DFT results

Crystal & Space group & System & Method & Remark & Result \\
\hline
β-trisilicon tetranitride & - & complex of a C dopant on a Si site and a Hf dopant on a Si site, charge -2, C1 symmetry, atom: the defect's C, with 2 N and 1 Si as neighbours & r2SCAN meta-GGA & - & on-site force constant (stiffest axis, with all other atoms held) 65.4 eV/Å²; on-site force constant (middle axis, with all other atoms held) 42.7 eV/Å²; on-site force constant (softest axis, with all other atoms held) 11.5 eV/Å² \\
monoclinic hafnium(IV) oxide & P2_1/c, No. 14 & vanadium dopant on a Hf site, total magnetization (μB): 1 for q = 0, 2 for q = -1 & r2SCAN meta-GGA & this method missed its lab check & transition level above valence band (0/-1) 2.07 eV; transition level below conduction band (0/-1) 2.51 eV \\
organosilicate glass (SiCOH) with one methyl group to three Si (modelled as Si30C10O55H30) & - & one N2 molecule, at one cell's bottleneck, centred 1.34 Å from the nearest atom of the undisturbed glass, closest contact N to H 2.47 Å & r2SCAN+rVV10 & the glass is a bond-switching model & length of the hop over the barrier 5.3 Å; largest net move of an atom of the glass in the hop over the barrier 1.1 Å; barrier of that single hop from its shallower side (at coarser settings) 0.06 eV; barrier of that single hop from its deeper side (at coarser settings) 0.68 eV \\
elementary step SiF3CH3* → SiF2CH3* + F* on Si-terminated MoSi2(112) (tetragonal phase) at an initial F* coverage of 14.5 nm⁻² & - & slab area 1.24 × 10⁻¹⁴ cm² per cell & harmonic transition-state theory on RPBE//rev-vdW-DF2 & the layer has a lower arrangement that the search missed; the surface itself rearranges; counts from the reactant's rearranged layer; the top may be too high, as its layer is in a higher form than the reactant's; may include a further rebuilding of the surface & log10 of the reaction probability per collision from the gas (300 °C, if the layer doesn't block it) -32.3 \\
methylated a-SiO2 slab modeling SiOCH, bearing 2.8 Si-CH3 groups and 1.4 OH groups per nm² & - & reaction C5HF6O2* + H2 → Hhfac + H* at a full inhibitor layer of hexafluoroacetylacetone (enol) (bound by Hhfac + OH* → C5HO2F6* + H2O; 0.7 per nm²), 1.45 nm² slab cell, gas phase at 10 Pa & transition-state theory on r2SCAN+rVV10 & this method missed its lab check on layers' densities and losses; one patch of a glass that a learned potential made; the slab may have a lower form & log10 of the rate constant of desorption of the gaseous product in s⁻¹ (250 °C) 13.0; log10 of the reaction probability per collision (250 °C) -20.4 \\
vanadium–lutetium neutral-atom pair in isolation & - & unrestricted formalism, lowest electronic state obtained & scalar-relativistic r2SCAN & - & net number of unpaired spins (0.3 Å apart) 0.00; net number of unpaired spins (0.35 Å apart) 0.00; net number of unpaired spins (0.4 Å apart) 0.00; net number of unpaired spins (0.45 Å apart) 0.00; net number of unpaired spins (0.5 Å apart) 0.00; net number of unpaired spins (0.6 Å apart) 0.00 \\
amorphous indium gallium zinc oxide with an atomic ratio of In:Ga:Zn = 1:4:1 & - & Ga atom (neighbours O at 1.87, 1.94, 1.94, 1.97, 2.14 and 2.32 Å; nearest metal Ga at 2.90 Å; 4.03 Å from the defect) at interstitial H (charge 0; as a hydroxyl; nearest metals Ga at 2.1 Å, Ga at 2.4 Å, Zn at 2.4 Å, Ga at 2.6 Å and Ga at 3.3 Å) & LAK on r2SCAN geometries & a learned potential made the glass; it may ionize in a larger cell; this form is never the stable one in HSE06 & net s spin on the atom (in its PAW sphere) 0.003 electrons; net p spin on the atom (in its PAW sphere) 0.002 electrons; net d spin on the atom (in its PAW sphere) 0.000 electrons \\
Ta(NMe2)5 adsorbed on 4H-SiC(0001), with one OH on each top Si atom & - & coverage 1.02 per nm², intact & r2SCAN+rVV10 & an idealized termination & net Bader charge on the adsorbate 0.03 e; vacuum level shift on adsorption -0.30 eV \\
perovskite CaTiO3:Zr (5 Zr_Ti per 8 f.u.) & - & one quasirandom arrangement, vanishing stress tensor, sp. gr. P1, pseudocubic directions labeled so that a ≤ b ≤ c & DFT (PBEsol) & not checked against measurements & lattice constant a 3.920 Å; lattice constant b 3.927 Å; lattice constant c 3.939 Å; volume per formula unit 60.61 Å³; mean bond angle at the anions that join octahedra 147.5 degrees; largest deviation of a cell angle from 90° 1.8 degrees \\
W self-diffusion along the Σ3 (111)[1-10] symmetric tilt grain boundary in bcc W & - & - & DFT (PBEsol) & the same calculation in r2SCAN missed its lab check & migration barrier of the W vacancy (along [1-10]) 0.51 eV; migration barrier of the W vacancy (along [11-2]) 0.51 eV; migration barrier of the W self-interstitial (along [1-10]) 1.67 eV; migration barrier of the W self-interstitial (along [11-2]) 1.67 eV \\
H-transfer step from adsorbed BHCl to the Mo(321) surface, BHCl* → BCl* + H* & - & - & RPBE//rev-vdW-DF2 & - & activation barrier from the adsorbed reactant 0.28 eV \\
gas-phase dissociative ionization e⁻ + GaH3(py) → GaH2(py)⁺ + H + 2 e⁻ & - & py: pyridine & PBE0-D3(BJ)//ωB97X-D3(BJ) & not checked against measurements & thermochemical threshold energy at 0 K 8.45 eV \\